monoclinic CoGeNiSi (Pm, No. 6), +2% biaxial strain parallel to (001), zero out-of-plane strain
functional: DFT (PBE)
mean density of states in a window of roughly ±0.4 eV centred on E_F: 0.469 states/eV per atom
strain energy: 11.69 meV/atom
mean in-plane stress (negative in compression): 6.804 GPa